Computed values

Compound & Space group & Case & Functional & Mean atomic volume [Å³ per atom] \\
\hline
Co2 Mn13 & C2/m & P = 7.5 GPa & MEAM (force field) & 11.6 \\